crystal, space group, system, theory, remark, result
aqueous ligand exchange [Fe(H2O)6]³⁺ + C4H4O5²⁻ → [Fe(C4H4O5)(H2O)4]⁺ + 2 H2O, -, "ligand, in any protonation state: L-malate", PBE0-D3(BJ)/SMD//B3LYP-D4 with no outer waters, the same calculation in ωB97M-V/SMD missed its lab check; the method's mean absolute error on like measurements is 8.8 log units, binding constant expressed as log10 K at 25 °C 29.1
gas-phase electron-impact dissociative ionization e + RuH(CO)4 → RuH(CO)3⁺ + CO + 2e, -, -, r2SCAN-D4//ωB97X-D3(BJ), not checked against measurements, thermochemical onset at 0 K 9.09 eV
clean tungsten (110) surface, -, "reaction [C5H14NSi]* + SiH(NMe2)3 → NMe2* + [C5H14NSi]SiH(NMe2)2* (SiH(NMe2)3 = tris(dimethylamino)silane) at a full inhibitor layer of (dimethylamino)trimethylsilane (bound by SiMe3(NMe2) → SiC5H14N* + ½ H2; 2.0 per nm²), 1.48 nm² cell, gas at 10 Pa", transition-state theory on r2SCAN+rVV10, "not checked against measurements; from a constrained structure, not a true saddle; the final products' energy is unknown; with estimated vibrations", "log10(net TOF / s⁻¹) at 150 °C, without competing reactions -46.7; log10(net TOF / s⁻¹) at 250 °C, without competing reactions -38.5; log10(net TOF / s⁻¹) at 350 °C, without competing reactions -33.0"
gas-phase dissociative electron attachment e⁻ + AlH3(NCMe) → AlH2(NCMe)⁻ + H, -, NCMe: acetonitrile, r2SCAN-D4//ωB97X-D3(BJ), not checked against measurements, thermochemical onset at 0 K 2.41 eV
bcc Mo Σ19 (116)[1-10] symmetric tilt grain boundary containing O, -, one solute atom per 0.61 nm², GGA-PBEsol, the same calculation in r2SCAN missed its lab check, "E_seg at the most stable segregation site, relative to an interstitial site in bulk Mo (negative if bound) -2.64 eV"
gaseous RuOBr2⁺, -, "doublet, cation of: dibromooxoruthenium", ωB97X-D3(BJ), -, Ru–O distance 1.582 Å; distance from the ruthenium centre to a ligand bromine atom 2.250 Å; Br–Ru–Br valence angle 112 degrees; Br–Ru–O valence angle 124 degrees
CaF2 (111) surface, -, "reaction CaCl* + F* → Ca vacancy + CaFCl(g) at a top Ca atom (originally bonded to 7 F), 1.52 nm² cell", rev-vdW-DF2//r2SCAN+rVV10, not checked against measurements, etch product desorption energy 5.86 eV
amorphous indium gallium oxide with an atomic In:Ga ratio of 1:1, -, "O atom (bonded to 2 In and 2 Ga; 3.54 Å from the defect) at an O vacancy holding one H (charge -1; as H on metal; the missing O was bonded to 3 In and 1 Ga; nearest metals In at 2.0 Å, Ga at 2.1 Å, In at 2.2 Å, In at 2.4 Å and Ga at 3.2 Å)", LAK on r2SCAN geometries, "such values missed their lab check; a learned potential made the glass; it may ionize in a larger cell; metals trap two of the electrons, and in HSE06 such forms are almost never as stable as charge +1", ¹⁷O quadrupole coupling constant (C_Q) 3.39 MHz
gas-phase dissociative ionization e⁻ + CuCp(OH2) → Cu(OH2)⁺ + Cp + 2 e⁻, -, -, r2SCAN-D4//ωB97X-D3(BJ), not checked against measurements, thermochemical onset at 0 K 9.51 eV
melt-quenched TiN film of about 10 Å thickness between two fcc Rh(111) crystals, -, "mean of 3 small samples, listed from the bottom up, close-packed rows parallel, the two leads twinned", r²SCAN, this method missed its lab check; a learned potential made the glass; the film is partly ordered; it has moments that may be an artifact, rigid work of separation at the weakest rigid cut 3.43 J/m²; relaxed W_sep at the weakest rigid cut 2.55 J/m²
amorphous Ga2O3, -, "Ga atom (bonded to 6 O; to 5 O without the defect; 1.68 Å from the defect) at an O vacancy (charge +2; the missing O was bonded to 3 Ga; nearest metals Ga at 1.7 Å, Ga at 2.0 Å, Ga at 2.0 Å, Ga at 3.0 Å and Ga at 3.5 Å)", r²SCAN, such values missed their lab check; a learned potential made the glass; includes a lasting rearrangement of the glass, C_Q (e²qQ/h) of ⁷¹Ga -25.8 MHz; quadrupolar asymmetry 0.69
amorphous Al2O3 surface carrying 7.2 × 10¹⁴ OH/cm², -, "band of the antisymmetric Si-C stretch of CH3 bonded to Si (mixed with the rock of CH3 bonded to Si; 2 modes per cell) at the reacting site after the step O-H* + SiMe3(NMe2) → O-SiMe3* + HNMe2, 1.1 nm² cell", GGA-PBEsol, "one small patch, and a learned potential made the glass; the product may have lower forms", ⟨d⟩ of the stretching bonds 1.877 Å
"CH3NC adsorbed on RhSi(011) (MnP type, b < a < c setting) with Si termination", -, -, r2SCAN+rVV10//rev-vdW-DF2, the same calculation in rev-vdW-DF2 missed its lab check, "formation energy E_f with respect to gaseous CH4, NH3 and H2 3.24 eV"
amorphous SiO2 surface carrying 4.1 × 10¹⁴ OH/cm², -, "band of the Si-H stretch of SiH3 bonded to O (the lower in wavenumber of 2 such; one mode per cell) at the reacting site after the step O-H* + SiH3(NiPr2) → O-SiH3* + HNiPr2, 1.5 nm² cell", rev-vdW-DF2, "not checked against measurements; one small patch, and a learned potential made the glass; the product may have lower forms", "integrated IR absorption intensity per cell, polarised along the surface normal 6.7 km/mol"
low-density non-crystalline InGaZnO4 (mass density 4.75 g/cm³), -, "In atom (bonded to 5 O at 2.10 to 2.15 Å), defect-free, quenched sample 2", r2SCAN with semicore states, "such values missed their lab check, which had only other elements; a learned potential made the glass", ¹¹⁵In NMR quadrupolar coupling parameter C_Q 174 MHz
monoclinic zirconium(IV) oxide, -, "interstitial Mn diffusion, path: the lowest for long-range travel along one line, charge +3", r²SCAN, a rival form or path lies close; the supercell may bias an open shell's anisotropy; not checked against measurements, "dE_m/dε for in-plane biaxial strain, (001) plane (ε > 0 in tension) 14 meV/%; dE_m/dε (uniaxial stress ∥ [100], tensile ε > 0) 47 meV/%"
adsorbate-free Ru(0001), -, "C atom (in C10H9Ru; bonded to H, 2 C and Ru; one of 7 alike) of reacted RuCp2 (split into C10H9Ru (on Ru) and H (on Ru)), coverage 0.99 per nm²", r2SCAN ΔSCF on r2SCAN+rVV10 geometries, "its lab check passed, but had no case like this; other products may be lower", C 1s core-electron binding energy (CEBE) from E_F on a scale anchored to one measured line 284.31 eV
wurtzite GaN, P63mc, "As on N's site next to a vacancy of N, charge +3, atom: As with 4 Ga at 2.24 to 2.32 Å, part of the defect", PBEsol ΔSCF on r2SCAN geometries, such values missed their lab check, As 3d core-level binding energy shift relative to substitutional As on the Ga site in charge state +2 -3.27 eV
Si(100)-2×1 with the dangling bond of every dimer atom saturated by one H, -, "etch step (*Si)2(*SiH)SiH + HCl(g) → (*Si)2SiHCl + *SiH2 (HCl breaking the Si-Si dimer bond; doped with P; P in place of a subsurface Si, two bonds from the site), 1.18 nm² cell", r2SCAN+rVV10, "not checked against measurements; a state is metallic, and so sensitive to the k-mesh", reactant adsorption energy (negative if bound) -0.15 eV
amorphous Ga-Zn oxide (Ga:Zn = 1:1), -, "H atom (of a hydroxyl; nearest O at 0.974 and 1.91 Å; its O has Ga at 1.97 Å (which has 5 O), Zn at 2.04 Å (5 O)) at interstitial H (charge -1; as a hydroxyl; nearest metals Ga at 2.4 Å, Zn at 2.4 Å, Ga at 2.7 Å, Ga at 2.8 Å and Ga at 2.8 Å)", r²SCAN, "such values missed their lab check, which had only other elements; a learned potential made the glass; metals trap two of the electrons, and in HSE06 such forms are almost never as stable as charge +1; includes a lasting rearrangement of the glass", C_Q (e²qQ/h) of ²H 0.259 MHz; quadrupolar asymmetry 0.10
S on the Si site at the (011) twin boundary in MnP-type NiSi, -, one solute atom per 0.66 nm², GGA-PBEsol, not checked against measurements, "minimum segregation energy over all sites, relative to a substitutional site in bulk NiSi (negative if bound) -0.19 eV"
hydrogenated amorphous silicon carbonitride (SiCN:H) with 39% H (modelled as Si36N22C28H54), -, "one H2O molecule, at one cell's bottleneck, centred 1.24 Å from the nearest atom of the undisturbed glass, closest contact H to N 1.76 Å", r2SCAN+rVV10, "the glass is a bond-switching model; for the intact gas, which may also react with the glass", hop length d over the migration barrier 3.8 Å; maximum net displacement of a glass atom in the jump over the barrier 1.8 Å; ΔE‡ for that one hop from the shallower to the deeper site (coarser settings) 0.20 eV; activation energy for that single hop out of the deeper well (coarser computational settings) 1.35 eV
cyclo[CH(SiCl3)CHCHCHCH] adsorbed on Si-terminated ZrSi2(021) (axes c < a < b), -, -, optB88-vdW//rev-vdW-DF2, the same calculation in rev-vdW-DF2 missed its lab check, "surface binding energy of the adsorbate, E_b (negative if bound) -1.53 eV; formation energy relative to HCl(g), SiH4(g), CH4(g) and H2(g) 1.79 eV"
amorphous 1:3:6 indium-gallium-zinc oxide, -, "Zn atom (neighbours O at 1.88, 1.96, 2.03 and 2.06 Å; nearest metal Zn at 2.80 Å; 2.29 Å from the defect) at an O vacancy (charge +1; the missing O was bonded to 1 Ga and 3 Zn; nearest metals Zn at 1.8 Å, Zn at 2.1 Å, Zn at 2.3 Å, Ga at 2.7 Å and Zn at 2.9 Å)", HSE06 on r2SCAN geometries, not checked against measurements; a learned potential made the glass; the isotropic part lacks core polarization; this form is never the stable one in HSE06, ⁶⁷Zn isotropic hf coupling -3.4 MHz; smallest-magnitude principal value of the ⁶⁷Zn hyperfine tensor -2.6 MHz; principal value of A(⁶⁷Zn) with the second-largest magnitude -3.4 MHz; largest-magnitude principal component of the zinc-67 hyperfine interaction -4.2 MHz
adsorbate-free Ir(111), -, "surface Ir atom (bonded to 9 Ir, and to W of the adsorbate; level with the adsorbate-free surface's top heavy atom; one of 2 alike) beside reacted W(CO)6 (split into C4O4W (on Ir) and 2 × CO (on Ir)), coverage 0.98 per nm²", r2SCAN on r2SCAN+rVV10 geometries, other products may be lower, ground-state QTAIM charge of Ir -0.21 e; q_Bader(Ir) with the core hole (hole charge included) -0.35 e; spread of the Ir 4f7/2 initial-state shifts across like atoms (highest minus lowest) 0.16 eV
CF4 on fluorinated monoclinic HfO2(-111) with 18.3 F/nm², -, "coverage 0.76 per nm², intact", HSE06-D3//r2SCAN+rVV10, "not checked against measurements; the surface is metastable, as it has a lower form", "adsorption energy, negative when adsorption is favourable -0.20 eV"
Si(OH)3-SiH2CH3 (solvent: water), -, before any attack on the bond shown by the dash, B3LYP-D4/C-PCM, -, internuclear distance of the scissile Si–Si bond to the leaving group 2.340 Å
gaseous Ag(CNMe), -, name: (methyl isocyanide)silver, ωB97M-V//ωB97X-D3(BJ), -, Ag 5s AO contribution to the excess-electron MO (fragmented anion) 98 %; root-mean-square radius of the orbital occupied by the excess electron in the dissociated anion 2.3 Å
amorphous In-Ga-Zn oxide (In:Ga:Zn = 2:1:1), -, "O atom (neighbours Zn at 1.99 Å (which has 4 O), In at 2.06 Å (5 O), In at 2.18 Å (6 O); 2.84 Å from the defect) at an O vacancy holding one H (charge -1; as H on metal; the missing O was bonded to 2 In and 2 Zn; nearest metals Zn at 1.5 Å, In at 2.1 Å, In at 2.2 Å, Zn at 2.4 Å and In at 3.4 Å)", LAK on r2SCAN geometries, "such values missed their lab check; a learned potential made the glass; it may ionize in a larger cell; metals trap two of the electrons, and in HSE06 such forms are almost never as stable as charge +1; the sign means little, as η is near 1", ¹⁷O quadrupole coupling constant (C_Q) -4.99 MHz; quadrupolar asymmetry 0.94
amorphous Si3N4 with 4.3 NH2 and 4.3 NH per nm², -, "tricarbonyl(cycloheptatriene)molybdenum adsorbed on a full inhibitor layer of acetic acid (bound by AcOH + NH2* → C2H3O2* + NH3; 4.3 per nm²), 1.16 nm² cell", r2SCAN+rVV10, one patch of a glass that a learned potential made; the slab has a lower form, "shortest H–O distance between the molecule and an inhibitor (H in the molecule, O in the inhibitor) 2.34 Å; h(Mo) of the precursor above the uppermost heavy atom of the unperturbed layer 1.8 Å; Q_Bader(adsorbate) 0.00 e"
"Rh-terminated RhAl(100) surface, CsCl structure type, atomically flat and clean", -, primitive surface cell, PBEsol + Boltzmann transport, the same calculation in r2SCAN missed its lab check on pure metals, "drift-momentum loss fraction 1 − p on electron scattering (specular = 0) 0.021; (ρ_film − ρ_0)·t/2 for a thick film with two identical surfaces 0.87 μΩ cm nm; 1 - p, unrelaxed (0 for a specular surface) 0.023; fully diffuse value of one surface's contribution to (ρ − ρ_0)d in a thick film 41.00 μΩ cm nm"
amorphous indium zinc oxide with an atomic In:Zn ratio of 1:1, -, "In atom (neighbours O at 2.09, 2.12, 2.16, 2.22 and 2.58 Å; nearest metal Zn at 3.00 Å; 2.09 Å from the defect) with the most spin in its sphere at an O vacancy (charge +1; the missing O was bonded to 3 In and 1 Zn; nearest metals Zn at 1.8 Å, In at 2.1 Å, In at 2.1 Å, In at 2.9 Å and In at 3.1 Å)", HSE06 on r2SCAN geometries, not checked against measurements; a learned potential made the glass; it may ionize in a larger cell; this method's Ga and In couplings were 30 to 70% too small in two measured radicals; the isotropic part lacks core polarization; this form is never the stable one in HSE06, ¹¹⁵In Fermi contact hyperfine coupling 1671 MHz; principal value of A(¹¹⁵In) with the smallest magnitude 1616 MHz; intermediate-magnitude principal value of the ¹¹⁵In hyperfine tensor 1621 MHz; principal ¹¹⁵In hyperfine coupling constant of greatest magnitude 1777 MHz